Simulation summary

When (NO₂)SbF₆ (nitronium hexafluoroantimonate) (space group Cmmm, #65) is calculated with r²SCAN+rVV10 shifted to the HSE06 gap, the refractive index at 589 nm (along a) is 1.42, the refractive index at 589 nm (along b) is 1.67 and the refractive index at 589 nm (along c) is 1.43. When Pt₂GaSe₃ (space group P3̄m1, #164) is calculated with r²SCAN+rVV10, the mean Bader basin volume (Pt) is 19.5 Å³, the mean Bader basin volume (Ga) is 16.6 Å³ and the mean Bader basin volume (Se) is 21.3 Å³. When Sc2Pd9Te (space group P4/mmm) is calculated with DFT-r2SCAN, the colour CIELAB (L*) is 79, the colour CIELAB (a*) is 2, the colour CIELAB (b*) is -5 and the colour CIELAB (C*) is 5. When ScAuGa₂ (space group Cmcm, #63) is calculated with DFT-r2SCAN, the mean Bader charge (Sc) is 1.56 e, the mean Bader charge (Au) is -1.43 e and the mean Bader charge (Ga) is -0.07 e.